{"compound": "Cd4Hg2S3TeSe2", "space_group": "Cm", "system": "-3.6% biaxial strain in the (001) plane, other dimensions held", "method": "HSE06", "computed band-gap energy [eV]": 0.75}
{"compound": "Rb₂SBr₆", "space_group": "Fm-3m", "method": "PBEsol", "computed band-gap energy [eV]": 1.24}